Crystal  Symmetry  Case  Functional  Remark  Result
Lu<sub>2</sub>Ge<sub>2</sub>O<sub>5</sub>  P-3m1, #164  P = 2 GPa  r2SCAN  -  hole mass (harmonic mean over directions) 1.526 m_e
FeAsCl  Pmn2<sub>1</sub>, #31  -  PBEsol  -  hole mass (harmonic mean over directions) 1.444 m_e
In2GeSnO7  Cm  -  PBE  -  hole mass (harmonic mean over directions) 2.049 m_e
In8TeSSe6  Cm  -  PBE+D3(BJ)  -  hole mass (harmonic mean over directions) 0.111 m_e
AlGa<sub>2</sub>N<sub>3</sub>  Cmc2<sub>1</sub>, #36  -  PBEsol  -  hole mass (harmonic mean over directions) 0.539 m_e
spinel CdY<sub>2</sub>S<sub>4</sub>  Fd-3m, #227  (001)-plane biaxial strain: -3%  r2SCAN  -  hole mass (harmonic mean over directions) 0.574 m_e; energy relative to the unstrained cell 11.34 meV/atom; mean in-plane stress, positive in tension -2.427 GPa
In<sub>4</sub>Se<sub>3</sub>S  P3m1, #156  -  LDA  doubtful: the gap is so narrow that the bands may be inverted  hole mass (harmonic mean over directions) 0.089 m_e
Sn<sub>3</sub>TiO<sub>6</sub>  P4/mmm, #123  with the lattice vectors of TiPb<sub>3</sub>O<sub>6</sub>  RPBE  -  hole mass (harmonic mean over directions) 0.434 m_e
TaY<sub>3</sub>O<sub>7</sub>  Cmcm, #63  P = 16 GPa  optB88-vdW  -  hole mass (harmonic mean over directions) 1.868 m_e
WTe2  -  sheet, -1.5% uniaxial strain along a shortest lattice vector  PBEsol  -  hole mass (harmonic mean over directions) 0.428 m_e; energy relative to the unstrained cell 2.602 meV/atom; uniaxial stress, positive in tension -1.567 N/m
GeBi2Sb2Te7  P3m1  -1% biaxial strain in the (0001) plane  LDA  doubtful: the gap is so narrow that the bands may be inverted  hole mass (harmonic mean over directions) 0.050 m_e
ZnCdMgSe<sub>3</sub>  P3m1, #156  -  PBE  -  hole mass (harmonic mean over directions) 0.299 m_e; shear modulus (Hill average) 17.92 GPa; Young's modulus (Hill average) 47.79 GPa; elastic constant C11 75.26 GPa; elastic constant C12 34.61 GPa